Relaxed structures from a DFT study of these cases:
- MoO2Cl2 adsorbed on a full inhibitor layer of acetylacetone (enol) (bound by Hacac + OH* → C5H7O2* + H2O; 2.8 per nm²) on wurtzite CoO(0001) with 5.7 bridging OH per nm² (a model of cobalt's native oxide)
- the reaction O-H* + MoO2Cl2 → O-MoO2Cl* + HCl at a full inhibitor layer of acetylacetone (enol) (bound by Hacac + OH* → C5H7O2* + H2O; 2.8 per nm²) on wurtzite CoO(0001) with 5.7 bridging OH per nm² (a model of cobalt's native oxide)
- the reaction MoO2Cl2 → MoO2Cl* + Cl* at a full inhibitor layer of acetylacetone (enol) (bound by Hacac + OH* → C5H7O2* + H2O; 2.8 per nm²) on wurtzite CoO(0001) with 5.7 bridging OH per nm² (a model of cobalt's native oxide)
- MoO2Cl2 adsorbed on a full inhibitor layer of acetylacetone (enol) (bound by Hacac + OH* → C5H7O2* + H2O; 2.8 per nm²), less one molecule per cell, on wurtzite CoO(0001) with 5.7 bridging OH per nm² (a model of cobalt's native oxide)
- the reaction MoO2Cl2 → MoO2Cl* + Cl* at a full inhibitor layer of acetylacetone (enol) (bound by Hacac + OH* → C5H7O2* + H2O; 2.8 per nm²), less one molecule per cell, on wurtzite CoO(0001) with 5.7 bridging OH per nm² (a model of cobalt's native oxide)
- the reaction O-H* + MoO2Cl2 → O-MoO2Cl* + HCl at a full inhibitor layer of acetylacetone (enol) (bound by Hacac + OH* → C5H7O2* + H2O; 2.8 per nm²), less one molecule per cell, on wurtzite CoO(0001) with 5.7 bridging OH per nm² (a model of cobalt's native oxide)
- the reaction [C5H7O2]* + MoO2Cl2 → Cl* + [C5H7O2]MoO2Cl* at a full inhibitor layer of acetylacetone (enol) (bound by Hacac + OH* → C5H7O2* + H2O; 2.8 per nm²), less one molecule per cell, on wurtzite CoO(0001) with 5.7 bridging OH per nm² (a model of cobalt's native oxide)

They can include metastable forms and reference structures, such as a clean host or a free molecule. Learned potentials proposed many of the starting structures, and made any amorphous part.

A slab (C15Cl2Co48H34MoO61), relaxed in r2SCAN+rVV10 with the first 40 atoms held:
161
Lattice="12.7368 0 0 -6.3684 11.0304 0 0 0 25" pbc="T T F"
H 1.754 0.906 6.001
H 8.122 0.905 6.001
H 0.161 3.662 6
H 6.529 3.664 6.001
H -1.429 6.42 6.001
H 4.937 6.42 6.001
H -3.023 9.176 6.001
H 3.343 9.177 6.001
O 1.616 0.841 6.953
O 7.983 0.842 6.953
O 4.662 0.851 7.036
O 11.029 0.853 7.035
O 0.023 3.599 6.952
O 3.07 3.609 7.035
O 6.391 3.6 6.953
O 9.437 3.61 7.036
O -1.568 6.356 6.953
O 1.477 6.366 7.035
O 4.799 6.357 6.953
O 7.845 6.368 7.035
O -3.161 9.113 6.953
O -0.115 9.124 7.035
O 3.206 9.114 6.953
O 6.253 9.125 7.036
Co -0.131 1.685 7.573
Co 6.237 1.686 7.574
Co -1.722 4.443 7.574
Co 4.645 4.444 7.574
Co -3.314 7.199 7.574
Co 3.053 7.201 7.574
Co -4.906 9.958 7.574
Co 1.461 9.959 7.574
Co 3.227 1.888 7.74
Co 9.595 1.89 7.74
Co 1.635 4.645 7.739
Co 8.002 4.647 7.74
Co 0.044 7.403 7.741
Co 6.411 7.405 7.739
Co -1.549 10.16 7.74
Co 4.818 10.162 7.739
O 6.328 1.844 9.521
O -0.077 1.852 9.536
O -1.643 4.579 9.529
O 4.787 4.555 9.516
O 3.146 7.303 9.538
O -3.242 7.382 9.514
O 1.527 10.125 9.525
O -4.84 10.177 9.528
O 3.153 1.759 9.682
O 9.508 1.881 9.689
O 1.563 4.601 9.692
O 7.95 4.625 9.708
O 0.018 7.333 9.685
O 6.329 7.371 9.701
O -1.576 10.073 9.667
O 4.736 10.077 9.67
Co -1.647 6.433 10.127
Co 7.892 0.919 10.238
Co 3.188 3.641 10.206
Co -0.072 3.675 10.237
Co 4.723 6.372 10.204
Co -3.249 9.234 10.159
Co 3.092 9.16 10.155
Co 4.794 0.885 10.321
Co 11.088 0.908 10.27
Co 1.485 0.954 10.274
Co 6.347 3.639 10.26
Co 7.951 6.48 10.334
Co 6.364 9.237 10.325
Co 9.541 3.714 10.401
Co 1.59 6.439 10.399
Co 0.002 9.177 10.368
O -1.684 6.415 12.044
O 3.223 3.56 12.136
O 3.066 9.071 12.077
O -3.249 9.284 12.073
O 4.87 0.818 12.239
O 10.999 0.761 12.211
O 7.946 0.885 12.159
O 6.453 3.58 12.208
O -0.005 3.677 12.194
O 4.782 6.199 12.154
O 1.407 1.095 12.257
O 7.924 6.583 12.326
O -0.015 9.067 12.303
O 6.405 9.327 12.295
O 9.542 3.781 12.372
O 1.582 6.409 12.396
Co -3.139 7.5 12.699
Co -0.258 1.87 12.814
Co 1.676 4.496 12.773
Co 3.262 7.287 12.774
Co 6.22 7.428 12.753
Co -4.735 10.283 12.827
Co 3.21 1.711 12.866
Co 4.832 4.422 12.893
Co -1.554 4.699 12.877
Co 7.896 4.689 12.878
Co 1.552 10.046 12.856
Co 6.412 1.759 13.022
Co 9.476 1.802 12.965
Co -0.137 7.252 13.043
Co 4.625 9.994 12.953
Co -1.632 10.046 13.15
O 4.703 8.133 13.981
O -1.8 8.16 14.124
O -3.34 10.932 14.116
O 11.073 2.28 14.287
O 2.966 10.532 14.32
O -0.454 5.542 14.369
O 0.121 10.802 14.364
O 8.162 2.366 14.459
O 6.704 5.272 14.474
Cl 4.625 2.722 14.616
O 1.792 4.358 14.767
H 0.915 4.86 14.874
H -3.908 6.872 14.931
H 4.862 7.944 14.912
H 2.886 0.316 14.977
H -0.972 5.907 15.093
H -1.977 8.178 15.068
C 6.981 5.982 15.492
C 10.949 2.424 15.557
C 2.805 10.451 15.588
C 0.303 10.651 15.625
C 8.442 2.64 15.678
H 8.988 5.312 15.733
O 4.051 5.391 15.829
C 8.435 6.257 15.753
H 0.21 1.758 15.851
H 4.9 10.729 15.896
H 6.542 3.492 16.147
H -1.688 10.044 16.084
C 9.74 2.671 16.204
C 1.558 10.477 16.225
O 2.338 2.135 16.398
C -0.554 2.329 16.374
Mo 2.697 3.803 16.426
C 6.044 6.529 16.398
C 4.046 10.291 16.414
H 5.025 0.677 16.476
H -0.157 3.332 16.542
H 4.254 9.226 16.549
C -0.917 10.698 16.496
C 7.317 2.901 16.622
C 4.692 6.208 16.574
H 8.611 6.765 16.699
H 6.85 1.957 16.907
H 6.462 7.19 17.146
H 9.81 2.83 17.273
H 3.005 7.258 17.342
H 1.57 10.383 17.303
H -0.739 1.895 17.356
H 3.937 10.736 17.403
H 7.655 3.392 17.534
O 1.578 4.536 17.458
H -0.706 10.426 17.528
C 3.946 6.843 17.712
Cl 4.414 3.468 18.052
H 4.525 7.616 18.215
H 3.686 6.07 18.438

A slab (C15Cl2Co48H34MoO61), relaxed in r2SCAN+rVV10 with the first 40 atoms held:
161
Lattice="12.7368 0 0 -6.3684 11.0304 0 0 0 25" pbc="T T F"
H 1.754 0.906 6
H 8.122 0.905 6.001
H 0.161 3.662 6
H 6.529 3.664 6.001
H -1.429 6.42 6.001
H 4.937 6.42 6
H -3.023 9.176 6.001
H 3.343 9.177 6.001
O 1.616 0.841 6.953
O 7.983 0.842 6.953
O 4.662 0.851 7.036
O 11.029 0.853 7.035
O 0.023 3.599 6.952
O 3.07 3.609 7.035
O 6.391 3.6 6.953
O 9.437 3.61 7.036
O -1.568 6.356 6.953
O 1.477 6.366 7.035
O 4.799 6.357 6.953
O 7.845 6.368 7.035
O -3.161 9.113 6.953
O -0.115 9.124 7.035
O 3.206 9.114 6.953
O 6.253 9.125 7.036
Co -0.131 1.685 7.573
Co 6.237 1.686 7.574
Co -1.722 4.443 7.574
Co 4.645 4.444 7.574
Co -3.314 7.199 7.574
Co 3.053 7.201 7.574
Co -4.906 9.958 7.574
Co 1.461 9.959 7.574
Co 3.227 1.888 7.74
Co 9.595 1.89 7.74
Co 1.635 4.645 7.739
Co 8.002 4.647 7.74
Co 0.044 7.403 7.741
Co 6.411 7.405 7.739
Co -1.549 10.16 7.74
Co 4.818 10.162 7.739
O 6.426 1.816 9.52
O -0.015 1.866 9.541
O -1.674 4.541 9.541
O 4.799 4.576 9.493
O -3.249 7.285 9.522
O 3.164 7.327 9.526
O -4.858 10.131 9.532
O 1.552 10.097 9.53
O -1.655 10.075 9.648
O 3.151 1.795 9.674
O 9.559 1.842 9.711
O 7.937 4.609 9.709
O 1.5 4.662 9.682
O -0.053 7.372 9.671
O 6.345 7.374 9.713
O 4.787 10.145 9.699
Co 3.159 3.715 10.109
Co -3.288 9.14 10.108
Co 4.822 0.909 10.185
Co 6.332 3.632 10.241
Co -1.647 6.382 10.184
Co 4.733 6.385 10.215
Co 3.146 9.176 10.16
Co 1.512 0.906 10.263
Co 7.968 0.868 10.285
Co -0.088 3.677 10.264
Co 1.554 6.528 10.35
Co -0.036 9.22 10.318
Co 11.173 0.97 10.377
Co 9.508 3.675 10.411
Co 7.929 6.448 10.397
Co 6.358 9.216 10.397
O 3.087 3.695 12.023
O -3.266 9.01 12.016
O 4.858 0.861 12.127
O 4.762 6.131 12.131
O -1.527 6.308 12.1
O 3.263 9.092 12.077
O 8.109 0.746 12.228
O 1.572 0.887 12.238
O 6.286 3.491 12.166
O -0.043 3.689 12.235
O -0.101 9.312 12.243
O 11.25 1.044 12.348
O 1.529 6.677 12.315
O 9.392 3.708 12.392
O 7.886 6.496 12.4
O 6.4 9.239 12.398
Co 3.226 1.838 12.567
Co 1.555 4.752 12.572
Co 6.472 1.664 12.848
Co -3.098 7.266 12.776
Co 3.329 7.296 12.84
Co -1.777 10.095 12.802
Co 4.738 10.179 12.779
Co -1.656 4.554 12.903
Co 7.719 4.598 12.879
Co 6.158 7.321 12.902
Co 1.683 9.94 12.935
Co -4.64 10.081 12.904
Co 0.12 1.921 13.046
Co 4.693 4.377 12.993
Co -0.149 7.495 13.037
Co 9.53 1.81 13.098
O -3.163 10.282 14.236
O -1.803 7.622 14.287
O 4.723 7.667 14.268
O 3.402 10.448 14.294
O 2.046 4.891 14.406
O 6.36 4.948 14.444
O 1.15 8.743 14.449
O 7.533 1.942 14.485
Cl 4.206 2.522 14.54
O 10.303 2.355 14.822
O 0.929 2.463 14.756
O -1.412 5.129 14.845
H -2.017 8.403 14.816
H -3.16 11.028 14.849
H -1.506 6.12 14.899
H 4.672 6.962 14.927
H 8.773 4.511 15.324
H 8.521 6.254 15.256
H 5.971 0.165 15.515
H -0.721 4.83 15.462
C 3.603 10.026 15.487
H 11.761 0.161 15.639
C 7.599 1.53 15.696
Mo 1.86 3.665 15.688
C 6.758 5.128 15.66
C 1.578 8.594 15.655
C 8.238 5.341 15.796
H 5.581 9.444 15.882
C 9.973 2.21 16.044
H 0.957 6.607 16.003
C 4.942 10.308 16.093
O 3.751 4.821 16.17
C 2.679 9.251 16.198
C 6.428 0.801 16.278
C 8.726 1.748 16.49
C 0.843 7.587 16.476
H -0.224 7.82 16.487
H 5.658 1.508 16.6
H -0.733 2.254 16.721
O 0.702 4.41 16.704
C 5.994 5.157 16.831
H 8.573 5.428 16.828
H 6.729 0.193 17.13
C 11.013 2.541 17.069
C 4.614 4.957 17.078
H -1.705 3.624 17.218
H 2.936 9.007 17.22
H 4.885 10.432 17.174
Cl 2.693 2.117 17.344
H 8.643 1.493 17.538
H 1.216 7.52 17.495
H 6.581 5.325 17.724
H 10.802 2.076 18.031
C 4.172 4.925 18.515
H 3.1 5.102 18.583
H 4.368 3.932 18.926
H 4.721 5.652 19.115
